Computed values

H-covered Si(001)-2×1, reaction GaCl3(g) + H* → GaCl2* + HCl(g) (exchange with a surface group; the two bonds swap partners) at a surface Si atom, 2.36 nm² cell | ωB97M-V//r²SCAN+rVV10 with a CCSD(T) cluster correction (remark: not checked against measurements) | E_a from the adsorbed state 1.47 eV | E_TS relative to separated reactants 0.82 eV | backward barrier from the adsorbed products 0.98 eV | maximum uphill energy along the full pathway through desorption, from any state to any later one 1.47 eV
hydroxylated (0001) surface of wurtzite ZnO with 5.6 bridging OH groups per nm², reaction HfCl4 → HfCl3* + Cl*, 1.08 nm² supercell | ωB97M-V//r²SCAN+rVV10 (remark: r2SCAN+rVV10 missed its lab check on barriers; includes a rearrangement of the surface; the polar slab has an unscreened field) | activation barrier relative to the adsorbed state 0.33 eV
amorphous Si3N4 with 4.3 NH2 and 4.3 NH per nm², reaction N-H* + Mo(NtBu)2(NMe2)2 → N-Mo(NtBu)(NHtBu)(NMe2)2* (Mo(NtBu)2(NMe2)2 = bis(tert-butylimido)bis(dimethylamido)molybdenum), 2.33 nm² cell | r²SCAN+rVV10 (remark: this method missed its lab check on barriers; a lower path may exist; its edge-sharing tetrahedra may be unusually reactive; one patch of a glass that a learned potential made; the slab has a lower form) | activation barrier relative to the adsorbed state 1.47 eV | E_TS relative to the separated reactants 0.36 eV
α-cristobalite SiO2(101) slab terminated by 4.9 single Si–OH groups per nm² of surface, etch step (*O)GeF3 + H2O(g) → *OH + GeF3(OH)(g) (H2O breaking the last Ge-O back bond; once the site has reacted with 2 HF; Ge in place of the reacting Si atom; the site also has a dative bond to *OH), 1.63 nm² surface cell | HSE06-D3(BJ)//r²SCAN+rVV10 (remark: r2SCAN+rVV10 missed its lab check on barriers) | E_a (from the adsorbed state) 1.07 eV | TS energy relative to isolated reactants 0.30 eV | backward barrier from the surface-bound products 0.96 eV | largest forward energy span between any two states of the reaction profile, including desorption 1.07 eV
OH-covered Cu2O(100) (5.6 bridging OH per nm²), a model for native Cu oxide, reaction O-H* + Mo(cht)(CO)3 → O-Mo(CO)3(cht·H)* (Mo(cht)(CO)3 = tricarbonyl(cycloheptatriene)molybdenum), 1.43 nm² supercell | HSE06-D3(BJ)//r²SCAN+rVV10 (remark: r2SCAN+rVV10 missed its lab check on barriers; a higher saddle may lie on the way) | activation barrier relative to the adsorbed state 1.00 eV | E_TS relative to the separated reactants -0.08 eV
a-HfO2 surface, OH coverage 6.7 nm⁻², reaction O-HfCl3* + H2O → O-HfCl2(OH)* + HCl (co-reactant's ligand exchange; following O-H* + HfCl4 → O-HfCl3* + HCl; the grafted Hf is bonded to one O and one OH of the surface), 1.19 nm² surface cell | ωB97M-V//r²SCAN+rVV10 (remark: r2SCAN+rVV10 missed its lab check on barriers; one patch of a glass that a learned potential made; the barrier may be largely the molecule's release from another site) | E_a from the adsorbed state 1.06 eV | E_TS relative to separated reactants 0.12 eV | E_a,rev (from an intermediate) 0.17 eV | maximum uphill energy along the full pathway through desorption, from any state to any later one 1.34 eV
bare TiN(100), reaction H2 → H* + H* (with one H going to the surface's N), 1.16 nm² cell | r²SCAN+rVV10 (remark: this method missed its lab check on barriers) | activation barrier relative to the adsorbed state 0.86 eV | E_TS relative to the separated reactants 0.68 eV
amorphous TiO2 with 4.1×10¹⁴ OH/cm², reaction O-H* + MoO2(acac)2 → O-MoO2(acac)* + Hacac (MoO2(acac)2 = bis(acetylacetonato)dioxomolybdenum), 1.46 nm² supercell | r²SCAN+rVV10 (remark: this method missed its lab check on barriers; a lower path may exist; a lower, reacted state exists; one patch of a glass that a learned potential made; the saddle may be that of another motion) | activation barrier relative to the adsorbed state 0.88 eV
Ge(111):Cl with one Cl per top Ge, etch step (*Ge)GeCl3 → *GeCl + GeCl2(g) (GeCl2 leaving; once the site has reacted with 2 HCl), 1.25 nm² surface cell | HSE06-D3(BJ)//r²SCAN+rVV10 (remark: r2SCAN+rVV10 missed its lab check on barriers; includes the strain of a crowded layer; its electronic state is in doubt) | E_a 0.47 eV | backward barrier from the adsorbed product state 0.82 eV | effective activation energy E_a,eff (largest uphill climb from any state to a later one, desorption included) 0.47 eV
clean Si(001)-2×1, strained by +3.0% in its plane, reaction C (second layer) + Si (top layer) → C (top layer) + Si (second layer) (direct exchange between the top two layers; the two bonded atoms swap places directly, with no adatom or vacancy to help), 2.51 nm² cell | HSE06-D3(BJ)//r²SCAN+rVV10 (remark: not checked against measurements; a bare dimer is flat rather than buckled in some state; a structure isn't fully relaxed; its electronic state is in doubt; on this stretched face a flat dimer may be lower; the path was followed in a higher electronic state; the surface rearranged as it relaxed) | activation energy referenced to an intermediate 1.37 eV | E_a,rev (from an intermediate) 2.01 eV
amorphous Al2O3 with 7.2×10¹⁴ OH/cm², reaction Mo(C6H6)2 → Mo(C6H6)* + C6H6 at a full inhibitor layer of acetylacetone (enol) (bound by Hacac + OH* → C5H7O2* + H2O; 3.6 per nm²), 1.11 nm² supercell | r²SCAN+rVV10 (remark: not checked against measurements; a higher saddle may lie on the way; from a constrained structure, not a true saddle; one patch of a glass that a learned potential made; the slab has a lower form) | activation barrier relative to the adsorbed state 4.73 eV
clean Cu(111) surface, reaction Hthd → thd* + H* (by O-H scission; Hthd = 2,2,6,6-tetramethyl-3,5-heptanedione (enol)), 1.48 nm² supercell | rev-vdW-DF2//r²SCAN+rVV10 (remark: r2SCAN+rVV10 missed its lab check on barriers) | activation barrier relative to the adsorbed state 1.14 eV | E_TS relative to the separated reactants 0.45 eV
H:Si0.5Ge0.5(100)-2×1 (two H per dimer, one on each atom), reaction Si-H* + HfCl4 → Si-HfCl3* + HCl (ligand exchange on a hydrogen-ended surface), 1.22 nm² surface cell | HSE06-D3(BJ)//r²SCAN+rVV10 (remark: not checked against measurements; one random arrangement of the alloy) | E_a from the adsorbed state 1.59 eV | E_TS relative to separated reactants 0.89 eV | backward barrier from the adsorbed products 0.21 eV | maximum uphill energy along the full pathway through desorption, from any state to any later one 1.79 eV
clean Ru(0001) surface, reaction PhCOOH → C7H5O2* + H* (by C-H scission; PhCOOH = benzoic acid), 1.01 nm² supercell | optB88-vdW//r²SCAN+rVV10 (remark: r2SCAN+rVV10 missed its lab check on barriers) | activation barrier relative to the adsorbed state 0.91 eV | E_TS relative to the separated reactants -1.66 eV
uncovered β-Ga2O3(010), reaction HfCl4 → HfCl3* + Cl* (dissociative adsorption), 1.37 nm² surface cell | HSE06-D3(BJ)//r²SCAN+rVV10 (remark: r2SCAN+rVV10 missed its lab check on barriers) | E_a from the adsorbed state 0.16 eV | E_TS relative to separated reactants -3.88 eV | reverse reaction barrier 0.37 eV
bare rutile SnO2(110), reaction SiMe3(NMe2) → SiMe3* + NMe2* (dissociative adsorption), 1.29 nm² surface cell | rev-vdW-DF2//r²SCAN+rVV10 (remark: r2SCAN+rVV10 missed its lab check on barriers; a spin crossing wasn't calculated; sensitive to the slab's thickness; the path was followed in a higher electronic state) | E_a from the adsorbed state 0.75 eV | E_TS relative to separated reactants -0.69 eV | overall energy barrier (largest rise from any state to a later one) 0.75 eV